Computed values

Within PET-OMat, PtSr2N2 (#139) (temperature: 1200) is found to have a difference between the largest and the smallest expansion along the cell's axes, from 300 K to 1200 K, in dynamics under a universal potential of 19.6 10⁻⁶/K.
RuLaGe (#129) (temperature: 1200) was studied in PET-MAD, where its difference between the largest and the smallest expansion along the cell's axes, from 300 K to 1200 K, in dynamics under a universal potential equals 7.1 10⁻⁶/K.